First-principles data

At the DFT-LDA level, PtSSe [C2/m, monoclinic] (remark: doubtful: it includes the strain energy of another functional's geometry) shows an enthalpy of formation of -0.46 eV per atom.
At the rVV10 level, an atomically thin sheet of Ca₂CdI₆ [P3̄1m, trigonal] (1-layer-thick film) shows an enthalpy of formation of -1.54 eV per atom.